First-principles data

At the AM05 level, Si substituting for Al in Zr2V3Al [R-3m] (1 in 4) (remark: doubtful: it includes the strain energy of another functional's geometry) shows a substitutional energy of -1.4 eV. At the rev-vdW-DF2 level, TaTe4I [P-1] shows a V/N of 32 Å³/atom. According to HSE06, the (100) surface of Au9Sn [C2/m] (4.7 Å film) has a N(E) within ~0.2 eV of E$_F$ of 0.234 states/eV per atom. According to PBEsol, the (110) surface of AuSn4 [I41/a] (8.8 Å film) has a surface energy γ of 0.5 J/m2. According to N12-SX, the In$_{\mathrm{Al}}$ defect (next to 1 N) in Ga$_2$AlNP$_2$ [No. 156] (dopant: In, 25%) has a calculated HOMO-LUMO energy gap ΔE$_{HL}$ of 0.039 eV. At the vdW-DF-cx level, the neutral V$_{\mathrm{Mg}}$ defect in MgAu$_6$ [No. 123] (28-atom host supercell) shows a N(E) within ~0.4 eV of E$_F$ of 0.264 states/eV per atom. According to r2SCAN, a (101)-oriented surface of IrAuSn$_4$ [No. 123] (11.3 Å thin film) has a calculated bandgap energy of 0.0 eV. According to r²SCAN+D3(BJ), the neutral V$_{\mathrm{S}}$ defect (site 2 of 2) in lanthanum sulfide [No. 12] (30-atom host supercell, La-rich regime) has an E$_{form}$ of 1.0 eV. At the r2SCAN level, a (110)-oriented surface of Sc$_5$CoAg$_4$ [No. 123] (9.2 Å thin film) shows a work function Φ of 3.6 eV. According to HSE06, a (11$\bar{2}$0)-oriented surface of LaRhGa [No. 194] (8.7 Å thin film) (remark: doubtful: the cells may differ in a second way, such as a distortion that only some of them made, so their differences needn't come from the stated change) has a work function Φ of 3.6 eV. According to HSE06, a (010)-oriented surface of Ca$_3$Cu$_2$O$_5$ [No. 71] (3.8 Å thin film) (remark: doubtful: this k-mesh is coarse for a metal) has an E$_{vac}$ − E$_{CBM}$ of 4.0 eV. At the r²SCANh level, RbMgBiCl6 [P312] shows a calculated largest gap near E$_F$ of 5.002 eV and a calculated HOMO-LUMO energy gap ΔE$_{HL}$ of 5.002 eV. According to r2SCAN, the Ge$_{\mathrm{Ni}}$ defect in CuAl2-type Ta$_2$Ni (dopant: Ge, 25%) has a lattice parameter along the a axis of 6.207 angstrom, a c-axis lattice parameter of 4.916 angstrom, a doped-site bond distance d$_{avg}$, averaged over the 10 nearest neighbours of 2.641 angstrom and a relative change in volume per atom of 2.150 %. At the PET-OMat-S (machine-learned potential) level, W$_2$MoCrC$_4$ [No. 189] shows a V/N of 10 Å³/atom. According to PBEsol, Ba$_2$CaMgPt$_4$Ga$_4$ [No. 12] has a N(E) within ~0.4 eV of E$_F$ of 0.517 states/eV per atom and an enthalpy of mixing ΔH$_{mix}$ from the P$\bar{3}$m1 end members BaCaPt$_2$Ga$_2$ and BaMgPt$_2$Ga$_2$ of 8.745 meV atom⁻¹. According to vdW-DF-cx, an atomically thin sheet of PbBi$_2$S$_4$ [No. 166] (2-layer slab) has an ionization potential of 6.2 eV.